First-principles data

We ran r2SCAN meta-GGA on AgF7Sr2 (P-1) and found that its density is 4.80 g/cm³, its energy above competing phases is 10 meV/atom and its cohesive energy is 4.29 eV/atom.
When Al3GaO6 (P-1) is calculated with r²SCAN+rVV10, the formation energy is -3.0 eV/atom.
We ran r2SCAN meta-GGA on Ga2Li3Mn2Te7 (C2) and found that its magnetic moment is 0.6 μB/atom.
We ran r2SCAN meta-GGA on Cs3Ba2Mg3I13 (P63/m) and found that its computed band gap is 4.4 eV.
We ran r²SCAN+rVV10 on Sc2Te4V (Cm) and found that its formation energy is -1.2 eV/atom.
When F23LiOV6 (P1) is calculated with r²SCAN+U+rVV10 (remark: the magnetic order is undecided), the magnetic moment is 0.1 μB/atom.
We ran r2SCAN meta-GGA on Al2MoO5 (P-1) and found that its volume is 11 Å³/atom.
We ran r2SCAN meta-GGA on MgTi2Au (Pmmm) and found that its largest atomic moment is 0.48 μB, its magnetisation is 0.00 T and its size of the spin polarisation at Fermi level is 0.00 %.
We ran PBEsol+DMFT at 600 K on KNiO2 (P-1) (double counting: following, bands: pbesol, kelvin: 600) and found that its magnetic ions' share of the states at the poorer edge of that gap is 51 %.
We ran r2SCAN meta-GGA on Ge5Pt4 (P21/m) and found that its formation energy is -0.3 eV/atom.
When Mo2O5 (P-1) is calculated with r²SCAN+U, the lead of the best altermagnetic order over the best other is -196.9 meV per magnetic atom.
When FeO6Si2Sr (Pbca) is calculated with r²SCAN+U, the computed band gap is 3.4 eV.
We ran r2SCAN meta-GGA on Y2Mn3Ni (R-3m) and found that its volume is 19 Å³/atom.
We ran r2SCAN meta-GGA on C2CuNi2 (P-3m1) (remark: the magnetic order is undecided) and found that its largest atomic moment is 0.83 μB, its magnetisation is 0.30 T, its size of the spin polarisation at Fermi level is 66 % and its lead of parallel spins over the best other order is 0.0 meV per magnetic atom.
When LaY2GaO6 (Pna21) is calculated with r2SCAN meta-GGA, the magnetic moment is 0.0 μB/atom.
When Ag5BiS3Se (P21) is calculated with r²SCAN+rVV10, the volume is 21 Å³/atom.
When AlAs2Cu3 (C2/m) is calculated with r²SCAN+rVV10, the density is 6.00 g/cm³, the energy above competing phases is 34 meV/atom, the cohesive energy is 3.88 eV/atom and the states at Fermi level is 0.17 per eV per atom.
When a (100)-oriented CsInO2 surface (I-42d) is calculated with r²SCAN+rVV10, the surface energy is 1.0 J/m2.
When FLiBe (Li2BeF4) (Pnma) is calculated with r²SCAN+rVV10, the shear modulus is 37 GPa and the Young's modulus is 92 GPa.
When O5PmScSi (P4/nmm) is calculated with r2SCAN meta-GGA, the density is 5.64 g/cm³ and the energy above competing phases is 286 meV/atom.
We ran r²SCAN+rVV10 on Ti2WO7 (P1) (no spin) and found that its volume is 12 Å³/atom.
When Cl5IrNi (P-3) is calculated with r²SCAN+U+rVV10, the density is 4.80 g/cm³ and the energy above competing phases is 2 meV/atom.
When α-LiAlH4 (P21/c) is calculated with r2SCAN meta-GGA, the formation energy is -0.2 eV/atom. As measured, it has a formation enthalpy of -116.3 kJ/mol (298.15 K).
We ran r²SCANh on CaCrSb (P4/nmm) and found that its formation energy is -0.8 eV/atom.
We ran HSE06 hybrid DFT on Al5Ta2V3O14N2 (P1) (remark: the magnetic order is undecided) and found that its magnetic moment is 0.1 μB/atom.
When Ag4ZnS3 (P1) is calculated with r²SCAN+rVV10, the formation energy is -0.3 eV/atom.
When Ir2Mn4Pd4Si (I4mm) is calculated with r2SCAN meta-GGA, the energy above competing phases is 152 meV/atom and the states at Fermi level is 0.48 per eV per atom.
We ran r2SCAN meta-GGA on the (100) facet of vanadium dioxide(B) and found that its surface energy is 0.8 J/m2.
When GeIn2Se2 (R3m) is calculated with r²SCAN+rVV10, the formation energy is -0.5 eV/atom.
When O7RuY3 (C2221) is calculated with r2SCAN meta-GGA, the bulk modulus is 147 GPa.
When As2Ca2Cl2MgZn (P3m1) is calculated with r2SCAN meta-GGA, the volume is 25 Å³/atom.
We ran r2SCAN meta-GGA on CoFeNb2 (P2) and found that its density is 8.45 g/cm³, its energy above competing phases is 38 meV/atom, its cohesive energy is 5.64 eV/atom and its states at Fermi level is 0.85 per eV per atom.